| formula | space group | theory | remark | heat of formation [eV per atom] |
|---|---|---|---|---|
| In3SiCN3 | Pm | r2SCAN+D4 | doubtful: it includes the strain energy of another functional's geometry | -0.23 |
| MnAl5 | P-62m | DFT (LDA) | - | -0.13 |
| Y2MoAl3 | R-3m | PET-OMat-S (machine-learned potential) | - | -0.39 |
| Ta5WN6 | P-6 | r2SCAN+SOC | - | -1.11 |
| La2ZnCu3 | Pmm2 | PET-OMat-S (machine-learned potential) | - | -0.26 |
| Ba2TaVN6 | Amm2 | hybrid DFT (HSE06) | - | -0.81 |
| SbB3As4 | P-4m2 | hybrid DFT (HSE06) | - | 0.12 |
| Sc3Se2S2 | C2/m | vdW-DF-C09 | doubtful: it includes the strain energy of another functional's geometry | -2.08 |
| Y2PBi | P4/nmm | DFT (LDA) | doubtful: it includes the strain energy of another functional's geometry | -0.92 |
| BeLi2SnS4 | I-4 | DFT (r2SCAN) | - | -1.12 |
| HfZnNi | I4mm | optPBE-vdW | - | -0.29 |
| Zr4Nb4SnGe3 | Amm2 | DFT (r2SCAN) | - | -0.68 |
| Al3GaN2PAs | Cm | r2SCAN+SOC | - | -0.66 |
| cesium tungstate | I-42m | DFT (r2SCAN) | - | -2.31 |
| MoTa2V3C3 | P3m1 | DFT (r2SCAN) | - | -0.54 |
| LaTiTaO6 | P-31c | DFT (r2SCAN) | - | -3.46 |
| Li2TeI6 | P-31m | optB88-vdW | - | -1.02 |
| Mg2AlGeP | P21/m | PET-OMAD-S (machine-learned potential) | - | -0.31 |
| La4Ni2Zn2BC | I4/mmm | MACE-MPA-0 (machine-learned potential) | - | -0.25 |
| Ti2HfMoC4 | P2/m | r2SCAN-L | doubtful: it includes the strain energy of another functional's geometry | -0.78 |
| Ba2FeAgO6 | Fm-3m | DFT (r2SCAN) | not the ground state | -1.73 |
| aluminum monoselenide | C2/m | r2SCAN-L | doubtful: it includes the strain energy of another functional's geometry | -0.76 |
| BaSr3Cu4Sb4 | C2/m | hybrid DFT (HSE06) | - | -0.86 |
| Rb2In4IClBr4 | Cmmm | DFT (r2SCAN) | - | -1.19 |